Calculated properties

When Zr(NMe2)4 adsorbed on bare GaN(10-10) (intact molecule, surface coverage 0.55 nm^-2) is calculated with rev-vdW-DF2//r2SCAN+rVV10 (remark: not checked against measurements; partly dissociated, with a bond stretched by over 18%), the adsorption energy, defined as E(adsorbate/surface) − E(surface) − E(free adsorbate) is -4.24 eV.
We ran RPBE//rev-vdW-DF2 on O3 adsorbed on Ir(111) precovered with 7.8 Cl per nm² (1.03 nm² cell) (remark: the same calculation in rev-vdW-DF2 missed its lab check on clean surfaces; an adsorbed state may be short-lived; only a state on top of the layer, and a chemisorbed one may have been missed; it may split as it lands; the search may have missed a lower arrangement of the layer) and found that its energy of adsorption (negative = exothermic) is 0.12 eV.
We ran r2SCAN+rVV10//rev-vdW-DF2 on HCOOH adsorbed on (321)-oriented Mo precovered with ethylbenzene at 1.2 × 10¹⁴ molecules/cm² (1.67 nm² cell, PhEt: ethylbenzene) (remark: the same calculation in rev-vdW-DF2 missed its lab check on clean surfaces) and found that its energy of adsorption (negative = exothermic) is -2.13 eV.
We ran RPBE//rev-vdW-DF2 on N2O adsorbed on Rh(111) precovered with 1.9 acac per nm² (1.57 nm² cell, acac: acetylacetonate) (remark: the same calculation in rev-vdW-DF2 missed its lab check on clean surfaces) and found that its energy of adsorption (negative = exothermic) is 0.42 eV.
When RuF5 on Al-precovered Ru(0001) (13.8 Al/nm²) (periodic surface cell of 1.02 square nanometres) is calculated with r2SCAN+rVV10//rev-vdW-DF2 (remark: the same calculation in rev-vdW-DF2 missed its lab check on clean surfaces; an adsorbed state may be short-lived; it may split as it lands), the energy of adsorption (negative = exothermic) is -7.30 eV and the ΔΔE_ads vs. clean surface (positive = weaker binding) is -2.39 eV.
When AsH3 on the fluorinated (001) surface of monoclinic HfO2 carrying 7.6 bridging F atoms per nm² (intact molecule, surface coverage 0.95 nm^-2) is calculated with ωB97M-V//r2SCAN+rVV10 (remark: not checked against measurements; one of several forms of this termination; the surface is metastable, as it has a lower form), the adsorption energy, defined as E(adsorbate/surface) − E(surface) − E(free adsorbate) is -0.76 eV.
We ran HSE06-D3//r2SCAN+rVV10 on HBr/Ge(110):H, with each top-layer Ge bonded to a single H (intact molecule, surface coverage 0.74 nm^-2) (remark: not checked against measurements) and found that its adsorption energy, defined as E(adsorbate/surface) − E(surface) − E(free adsorbate) is -0.22 eV.
We ran rev-vdW-DF2 on adsorbed Al(N(CH3)2)2[MeC(NMe)2] on the aluminum/ruthenium-terminated (110) surface of RuAl (Me-amd: N,N'-dimethylacetamidinate) (remark: this method missed its lab check) and found that its energy of adsorption (negative = exothermic) is -2.69 eV and its energy of formation from Al(s), CH4(g), NH3(g) and H2(g) is 4.02 eV.